Simulation summary

Ti(0001) with a terrace I coverage of 0.8 nm⁻², etch step *TiI2 + *I → TiI3(g) (the Ti is an adatom, and takes I from the terrace), cell area 1.19 nm² | r2SCAN+rVV10 (remark: r2SCAN+rVV10's magnetism here may be an artefact; the open-shell product is less sure) | ZPE correction to the reaction energy toward the non-interacting products -0.02 eV
otherwise clean Si(001)-2×1 with its in-plane lattice constant strained by −3.0%, reaction SiH2* → SiH* + H* (decomposition of an adsorbed fragment; the group's H moves to a surface Si atom that is bonded to its site) bridging neighbouring atoms of two dimers in one row (Si and Si), surface supercell of 2.22 nm² | r2SCAN+rVV10 (remark: a state with two lone dangling bonds may have a lower, spin-polarized form; its electronic state is in doubt) | ZPE contribution to the reaction energy ΔE -0.03 eV